(11-20)-oriented LiSr3RuO6 surface [R-3c] by r2SCAN => E_surf 1.09 J/m²